V4Ni5 (space group I4/mmm), Co at the Ni position (next to 8 Ni and 4 V), 1 out of 15 by DFT (PBEsol) => substitutional energy 0.17 eV
LaCu3S3 (space group R-3), Bi at the S position, 1 out of 12 by N12 (remark: doubtful: it includes the strain energy of another functional's geometry) => substitutional energy 3.02 eV
MoSCl3 (space group P-1), As at the S position, 1 out of 8 by SevenNet-0+D3(BJ) (machine-learned potential) => substitutional energy 0.62 eV
Hf2FeSi2 (space group C2/m), As at the Si position (next to 1 Fe, 7 Hf and 1 Si), 1 out of 12 by PET-MAD-S 1.6 (machine-learned potential) => substitutional energy -0.09 eV
Hf2Pt9Zn (space group P4/mmm), Cu substituting for Pt (site 2 of 4), 1 in 18 by r2SCAN+SOC (remark: doubtful: it includes the strain energy of another functional's geometry) => substitutional energy 0.69 eV
Mg5Pd2Cu (space group Pbam), Ca at the Mg position (13-fold site), 1 out of 20 by PET-OMAD-S (machine-learned potential) => substitutional energy 0.40 eV
B3Si (space group C2/m), Zn at the B position (site 4 of 4), 1 out of 48 by DFT (PBEsol) => substitutional energy 3.48 eV
SrTa4O11 (space group P6322), Pb substituting for Ta (site 2 of 2), 1 in 8 by MACE-MPA-0 (machine-learned potential) => substitutional energy 8.15 eV
NiB (nickel monoboride) (space group Cmcm), O at the B position, 1 out of 12 by HSE06 hybrid DFT => substitutional energy 1.21 eV
Ba3CaRu2O9 (space group P63/mmc), Te substituting for Ru, 1 in 4 by DFT (PBEsol) (remark: not the ground state; doubtful) => substitutional energy -0.51 eV
CoPtGe2 (space group P21/m), Fe at the Co position, 1 out of 8 by r2SCAN meta-GGA => substitutional energy 0.73 eV
Ru2Al3 (space group I4/mmm), Au at the Ru position, 1 out of 18 by r2SCAN meta-GGA => substitutional energy 0.72 eV
Cu7Al (space group Fm-3m), Zn at the Al position, 1 out of 4 by DFT (PBEsol) => substitutional energy 0.50 eV
thortveitite-type scandium pyrogermanate, Si at the Ge position, 1 out of 6 by r2SCAN meta-GGA => substitutional energy -3.66 eV
pyrite-type platinum pernitride, Br at the Pt position, 1 out of 8 by r2SCAN-L (remark: doubtful: it includes the strain energy of another functional's geometry) => substitutional energy 5.90 eV
ordered Cd0.125Zn0.875Te (space group Cm), Cu at the Zn position (site 6 of 7), 1 out of 21 by DFT (PBEsol) => substitutional energy 1.08 eV
FrRbSb3 (space group Fmmm), Si at the Sb position (site 1 of 2), 1 out of 18 by HSE06 hybrid DFT => substitutional energy 1.12 eV
ordered In0.125Ga0.875P0.25As0.75 (space group Cm), Sb at the As position (site 3 of 6), 1 out of 12 by PET-OMat-S (machine-learned potential) => substitutional energy 0.53 eV
Y5Ge3 (space group P63/mcm), Zr at the Y position (8-fold site), 1 out of 20 by r2SCAN meta-GGA => substitutional energy 0.52 eV
ZrNi2Si2 (space group I4/mmm), Sn at the Si position, 1 out of 10 by DFT (PBEsol) => substitutional energy 1.97 eV
Ag4Al3 (space group I4mm), Sn at the Al position (site 3 of 3), 1 out of 15 by r2SCAN meta-GGA => substitutional energy 0.77 eV
LaIrSiN (space group P4/nmm), P at the N position, 1 out of 8 by DFT-LDA (remark: doubtful: it includes the strain energy of another functional's geometry) => substitutional energy 1.67 eV
Fr2CrSe2 (space group Ibam), Bi at the Cr position, 1 out of 6 by mBEEF (remark: doubtful: it includes the strain energy of another functional's geometry) => substitutional energy 1.26 eV
monoclinic zirconia (space group P21/c), Zn at the Zr position, 1 out of 8 by MACE-MPA-0+D3(BJ) (machine-learned potential) => substitutional energy 9.74 eV
Mg2Ti3AlS8 (space group R-3m), Au at the Mg position, 1 out of 4 by MS1 (remark: doubtful: it includes the strain energy of another functional's geometry) => substitutional energy 2.36 eV
Sr2Rh5Ge4 (space group Fmmm), Sn at the Ge position, 1 out of 12 by DFT (PBEsol) => substitutional energy 0.30 eV
Nb4CuSi (space group P4/mcc), Ag at the Cu position, 1 out of 8 by PET-OMat-S (machine-learned potential) => substitutional energy 1.15 eV
perovskite strontium stannate (space group Pnma), K at the Sr position, 1 out of 8 by PET-OMat-S (machine-learned potential) => substitutional energy 4.14 eV
WPt6Ag (space group P4/mmm), Mg at the Ag position, 1 out of 4 by DFT (PBEsol) => substitutional energy -2.22 eV
Ba4Ir2O9 (space group P-3m1), Se at the O position (6-fold site), 1 out of 18 by r2SCAN meta-GGA (remark: doubtful) => substitutional energy 3.24 eV
RbTe (space group Pbam), Ca at the Rb position, 1 out of 16 by MACE-MPA-0 (machine-learned potential) => substitutional energy -0.60 eV
ZrRhNiIn (space group F-43m), Ag at the In position, 1 out of 8 by MACE-MPA-0 (machine-learned potential) => substitutional energy 0.84 eV